Simulation summary

amorphous Si3N4 with 4.3 F and 4.3 NH per nm², reaction Ru(tmm)(CO)3 → RuC7H6O3* (in which the surface's Si-N bond parts; Ru(tmm)(CO)3 = tricarbonyl(trimethylenemethane)ruthenium), 1.16 nm² cell by rev-vdW-DF2//r2SCAN+rVV10 (remark: not checked against measurements; its edge-sharing tetrahedra may be unusually reactive; one patch of a glass that a learned potential made; the slab has a lower form) → E(adsorbed products) − E(separated reactants) -0.05 eV
interstitial hydrogen near the Si(001)/SiO2 interface (model 2), 5.3 Å deep in the amorphous SiO2 measured from interface #1, number of bonds: 1 to O for charge +1 e, 1 to Si for charge -1 e by DFT-r2SCAN (remark: one site in one model; one charge is only metastable; the same calculation in HSE06 missed its lab check) → +1/0 trap level above the silicon valence band edge 1.06 eV
α-quartz SiO2 (P3221), S on O's site, in its lowest form at each charge by DD-r2SCAN (remark: not checked against measurements) → transition level ε(+/0) measured from the VBM 3.24 eV, pressure coefficient of ε(+1/0) − EV 50 meV/GPa, d[EC − ε(+1/0)]/dP 79 meV/GPa
•Si≡C3 defect near the Al2O3/4H-SiC(0001) interface, 0.9 Å into the 4H-SiC from interface 1, the Si face, (0001), of 4H-SiC against Al2O3, total charge +1, reaction: among the atoms of Si-H + H in a bond of the channel, a step that breaks C-H, Si-H and Al-O and forms O-H by DFT-r2SCAN (remark: one path at one site in one model; not checked against measurements) → energy of the initial state relative to the neutral dangling bond alone, H2 in the gas and a hole at the valence edge of 4H-SiC -0.70 eV, energy of the final state relative to the neutral dangling bond alone, H2 in the gas and a hole at the valence edge of 4H-SiC -2.20 eV
clean Cu(111) surface, reaction Ru(EtCp)2 → C14H17Ru* + H* (by C-H scission; Ru(EtCp)2 = bis(ethylcyclopentadienyl)ruthenium) at a full inhibitor layer of pyrrole (bound by pyrrole → C4H4N* + ½ H2; 4.0 per nm²), less one molecule per cell,, at a gas pressure of 10 Pa, in a 1.48 nm² simulation cell by transition-state theory on optB88-vdW//r2SCAN+rVV10 (remark: not checked against measurements; with estimated vibrations) → Arrhenius activation energy of the reaction from the adsorbed state at 250 °C 1.67 eV, decadic logarithm of the rate coefficient in s⁻¹ for reaction out of the adsorbed state at 250 °C -2.3, log10 of the backward rate constant (s⁻¹) at 250 °C 10.1, log10 of the reaction probability per impingement at T = 250 °C -9.6
a Si vacancy near the interface of SiO2 on the polar faces of 4H-SiC, 3.2 Å into the 4H-SiC from interface 1, the Si face, (0001), of 4H-SiC against SiO2 by HISS (remark: one site in one model; a metastable level in HSE06; the defect moves or rebonds away from this site; the same calculation in HSE06 missed its lab check) → Et − Ev (+1/0), 4H-SiC 2.73 eV, Et − Ev (0/-1), 4H-SiC 1.29 eV
homogeneous gas-phase protolytic reaction between NbI5 and HCl producing NbClI4 and HI by transition-state theory with Eckart tunneling on CCSD(T)//ωB97X-D3(BJ) (remark: the same calculation in ωB97M-V missed its lab check on rates; its basis overbinds saddles with such heavy atoms, so the barrier is probably too low) → log10 k at 100 °C (high-pressure limit, k in cm³ molecule⁻¹ s⁻¹) -16.9, log10 k at 200 °C (high-pressure limit, k in cm³ molecule⁻¹ s⁻¹) -16.2, log10 k at 300 °C (high-pressure limit, k in cm³ molecule⁻¹ s⁻¹) -15.6, log10 k at 400 °C (high-pressure limit, k in cm³ molecule⁻¹ s⁻¹) -15.2
regular network O atom close to the interface of amorphous Al2O3 on amorphous InGaZnO4, 2.0 Å into the amorphous Al2O3 from interface 2, total charge +1, reaction: O-H → H on another O, sought towards the channel's middle by HISS (remark: one path at one site in one model; not checked against measurements) → Ea (forward) 0.47 eV, ETS − EFS 0.27 eV, reaction energy, ΔE 0.20 eV